Calculated properties

* Al1 Lu1 O3 (R3m), substitutional Sn on the Lu site, 1 out of 7: GGA-PBE (remark: doubtful) net spin moment of the cell 0.925 μB
* Nb2OC (Imm2), neutral Nb vacancy (next to 4 C and 2 O), 36-atom cell: GGA-PBE (remark: doubtful: the moment doesn't fit the electron count, so bands are partly filled on this k-mesh) net spin moment of the cell 0.533 μB, largest spin moment on one atom 0.067 μB
* Hg1 P6 Sn3 Zn2 (P-4m2), substitutional Ga on the Sn site (site 2 of 2), 1 out of 6: GGA-PBE (remark: doubtful) net spin moment of the cell 0.397 μB, largest spin moment on one atom 0.029 μB
* Ge2 Si3 (Cm), neutral vacancy on the Ge sublattice (next to 4 Si), simulation box of 30 atoms: HSE net spin moment of the cell 2 μB, largest spin moment on one atom 0.161 μB
* hexagonal diamond (C), substitutional Ga atom, 1 out of 72: GGA-PBE (remark: doubtful) net spin moment of the cell 0.087 μB, largest spin moment on one atom 0.015 μB
* β-Si3N4 (P63/m), neutral Si vacancy, 28-atom cell: GGA-PBE (remark: doubtful: the moment doesn't fit the electron count, so bands are partly filled on this k-mesh) net spin moment of the cell 3.895 μB, largest spin moment on one atom 0.346 μB
* Ge-I, neutral interstitial H, simulation box of 32 atoms: GGA-PBE (remark: doubtful) net spin moment of the cell 0.148 μB, largest spin moment on one atom 0.010 μB
* Al1 B2 Ga1 N4 (P3m1), substitutional Cd on the Ga site, 1 out of 4: GGA-PBEsol (remark: doubtful) net spin moment of the cell 0.000 μB, largest spin moment on one atom 0.000 μB
* Hg1 O2 Zn1 (R3m), substitutional N on the O site (4-fold site), doped with 7.14% nitrogen: GGA-PBEsol (remark: doubtful) net spin moment of the cell 0.464 μB, largest spin moment on one atom 0.070 μB
* Ge1 S3 Se1 Sn1 (P1), substitutional As on the S site (site 1 of 3), 1 out of 18: DFT-LDA net spin moment of the cell 1 μB, largest spin moment on one atom 0.738 μB
* MgCd2Zn3O6 (R3), Sb substituting for Cd (site 2 of 2), 1 in 4: GGA-PBE (remark: doubtful) net spin moment of the cell 0.123 μB, largest spin moment on one atom 0.013 μB
* Mg3 S8 Zn5 (Pm), neutral vacancy on the Mg sublattice (site 3 of 3), simulation box of 32 atoms: r²SCAN (remark: doubtful: two programs disagree under PBEsol) net spin moment of the cell 1.999 μB
* MgHgZn2S4 (P3m1), Sb substituting for S (next to 3 Hg and 1 Zn), 1 in 16: GGA-PBEsol (remark: doubtful: the moment doesn't fit the electron count, so bands are partly filled on this k-mesh) net spin moment of the cell 0.555 μB, largest spin moment on one atom 0.103 μB
* Ge1 N8 Si5 (R-3m), neutral vacancy on the N sublattice (next to 4 Si), simulation box of 28 atoms: GGA-PBE (remark: doubtful: the moment doesn't fit the electron count, so bands are partly filled on this k-mesh) net spin moment of the cell 0.616 μB, largest spin moment on one atom 0.114 μB
* O8 Si1 Sn3 (R-3), substitutional N on the O site (next to 3 Sn), 1 out of 16: revPBE+D3(BJ) net spin moment of the cell 1 μB, largest spin moment on one atom 0.857 μB
* Br1 Hg1 I1 (P-4m2), substitutional Te on the Br site, doped with 25% tellurium: r²SCAN+D4 net spin moment of the cell 1 μB, largest spin moment on one atom 0.449 μB